When Sr2RuO2S2 [No. 44] (-1% biaxial strain in the (001) plane) is calculated with SevenNet-l3i5 (machine-learned potential), the energy relative to the unstrained structure is 2.037 meV/atom and the average in-plane normal stress (+ tensile, − compressive) is -1.891 GPa.
We ran SevenNet-0 (machine-learned potential) on W5Mo2 [No. 69] (+1.5% biaxial strain in the (100) plane) and found that its energy relative to the unstrained structure is 5.721 meV/atom and its average in-plane normal stress (+ tensile, − compressive) is 3.690 GPa.
We ran MACE-MPA-0 (machine-learned potential) on alpha-tungsten monoboride (-0.8% biaxial strain in the (001) plane) and found that its energy relative to the unstrained structure is 2.797 meV/atom and its average in-plane normal stress (+ tensile, − compressive) is -5.364 GPa.
We ran rev-vdW-DF2 on hydrogen (H) [No. 139] (+1.2% uniaxial strain along [001]) and found that its energy relative to the unstrained structure is -0.021 meV/atom and its applied uniaxial stress (σ > 0 for tension) is 0.018 GPa.
We ran PET-OMAD-S+D3(BJ) (machine-learned potential) on In2Ga2SSe3 [No. 160] (-1.6% biaxial strain in the (0001) plane) and found that its energy relative to the unstrained structure is 4.009 meV/atom and its average in-plane normal stress (+ tensile, − compressive) is -1.726 GPa.
We ran PBE on β-silicon nitride [No. 176] (+2.4% uniaxial strain along [0001]) (remark: doubtful) and found that its energy relative to the unstrained structure is 8.823 meV/atom.
We ran PBEsol on GeSi9 [No. 160] (-0.8% uniaxial strain along [0001]) and found that its energy relative to the unstrained structure is 0.681 meV/atom and its applied uniaxial stress (σ > 0 for tension) is -1.357 GPa.
When Ba2MnVSb4 [No. 119] (-1.5% biaxial strain in the (001) plane) is calculated with MACE-MPA-0 (machine-learned potential) (remark: not the ground state), the energy relative to the unstrained structure is 2.705 meV/atom and the average in-plane normal stress (+ tensile, − compressive) is -0.959 GPa.